First-principles data

P4_2/mnm MgF2(101) on top of P4_2/mnm SnO2(101), coincidence cell 2 / r²SCAN+rVV10 with HSE06 band edges / valence band offset ΔE_v (positive if lower in SnO2): -2.65 eV / conduction band offset ΔE_c (positive if lower in SnO2): 4.13 eV
P4/mmm TiAlN2(110) [rock salt (100)]/Fm-3m Cu(111) interface, coincidence cell 2 / r²SCAN+rVV10 / W_sep: 1.89 J/m² / d_min (film–substrate): 2.09 angstrom / contact potential: -2.35 eV
YOBr/HfSeS vdW heterojunction / r²SCAN+rVV10 with HSE06 band edges / conduction band offset ΔE_c (positive if lower in HfSeS): 2.60 eV
ordered Sr0.5Ca0.5Al2 in Imm2 / r²SCAN / incompressibility: 51 GPa
Pm-3m YAg(110)/P4/mmm MnPt(110) interface / r²SCAN+rVV10 / W_sep: 3.10 J/m² / d_min (film–substrate): 2.66 angstrom / contact potential: -1.22 eV
Pmn2_1 WTe2(001)/P6_3/mmc Mg(10-10) interface / r²SCAN+rVV10 / W_sep: 0.567 J/m² / d_min (film–substrate): 2.84 angstrom / contact potential: 0.994 eV
HfRh electrode on a-ZrO2 / r²SCAN (remark: a learned potential made the glass) / work function Φ of the detached electrode: 3.74 eV / unrelaxed interfacial separation energy per unit area: 3.45 J/m²
Pnma GaO2H(100) on top of P-4m2 HgCdTe2(001) [zincblende (100)] / r²SCAN+rVV10 with HSE06 band edges / valence band offset ΔE_v (positive if lower in HgCdTe2): -3.64 eV / conduction band offset ΔE_c (positive if lower in HgCdTe2): 1.45 eV
Immm Na2PtO2(011) on top of P6_3mc ZnO(10-10) / r²SCAN+rVV10 with HSE06 band edges / valence band offset ΔE_v (positive if lower in ZnO): 0.834 eV / conduction band offset ΔE_c (positive if lower in ZnO): 1.50 eV
Fm-3m Co2MnSi(110) on Pnma Sb2S3(100) / r²SCAN+rVV10 / d_min (film–substrate): 2.22 angstrom / interface dipole potential step ΔV: 0.259 eV
ZnC4O4·2H2O in C2/c / r²SCAN+rVV10 / density: 2.43 g/cc / signed distance to the hull of all other phases (positive above): 229 meV atom⁻¹ / E_coh: 4.81 eV per atom
P6_3/mmc Re(0001)/F-43m BeSe(111)B interface, coincidence cell 2 / r²SCAN+rVV10 / d_min (film–substrate): 2.35 angstrom / interface dipole potential step ΔV: 1.04 eV
P6_3/mmc Tl(10-10)/Im-3m Ta(110) interface, coincidence cell 4 / r²SCAN+rVV10 / W_sep: 2.22 J/m² / d_min (film–substrate): 3.00 angstrom / contact potential: -1.34 eV
Fm-3m Ag(110) on I222 Ag2BaSnSe4(001), fit 2 / r²SCAN+rVV10 / d_min (film–substrate): 2.62 angstrom / interface dipole potential step ΔV: -0.463 eV
SnO on MoSe2 / r²SCAN+rVV10 with HSE06 band edges (remark: this method failed a lab check: barrier for holes) / valence band offset ΔE_v (positive if lower in SnO): 0.574 eV
La2 O9 Si1 Ti2 in C2/m / r²SCAN / magnetic moment: 0.00 Bohr magnetons per atom